Computed values

## ordered Cd0.2Hg0.4Zn0.4Te (C2), (100) surface plane, d_slab = 5.0 Å
r²SCAN results
surface energy: 0.30 J m⁻²